Task: estimate the r²SCAN+rVV10 result for monoclinic AuH2K3 (P21/m).
Answer: nearest neighbours (K–H) 2.81 Å and nearest neighbours (K–Au) 3.17 Å

Q: What does DFT-r2SCAN give for hexagonal CoRh3 (P63/mmc)?
A: The nearest neighbours (Co–Rh) is 2.63 Å.

Task: estimate the r²SCAN+rVV10 result for K4CePu3S8 (R-3m).
Answer: nearest neighbours (Pu–S) 2.82 Å, nearest neighbours (Ce–S) 2.85 Å and nearest neighbours (K–S) 3.18 Å

Task: estimate the r²SCAN+rVV10 result for monoclinic AcCa2LiSe4 (P2/m).
Answer: nearest neighbours (Ca–Se) 2.91 Å, nearest neighbours (Li–Se) 2.95 Å and nearest neighbours (Ac–Se) 3.03 Å